First-principles data

| compound | space group | case | theory | D(E) averaged from about 0.2 eV below to about 0.2 eV above E$_{F}$ [states/eV per atom] |
|---|---|---|---|---|
| rhombohedral BaBiO3 | R-3 | (10-10) surface, 5.3 Å film | AM05 | 0.505 |